DFT results

CoNi₃(112̄0) surface in P6̄m2, no. 187, 7.4 Å film
functional: PBEsol
average nearest-neighbour interatomic distance: 2.362 Å
film thickness (nucleus to nucleus): 5.942 Å
closest atom–atom distance: 2.343 Å

Nb₆PtW(100) surface in I4/mmm, no. 139, 4.6 Å film
functional: r2SCAN
average nearest-neighbour interatomic distance: 2.654 Å
film thickness (nucleus to nucleus): 2.218 Å
closest atom–atom distance: 2.568 Å

Bi₂SnZn(110) surface in I4̄2d, no. 122, 9.1 Å film
functional: r2SCAN
average nearest-neighbour interatomic distance: 2.769 Å
film thickness (nucleus to nucleus): 7.582 Å
closest atom–atom distance: 2.698 Å

Ta3Nb4Rh in P4/mmm, (110) surface, 4.6 Å film
functional: r2SCAN
average nearest-neighbour interatomic distance: 2.650 Å
film thickness (nucleus to nucleus): 2.311 Å
closest atom–atom distance: 2.584 Å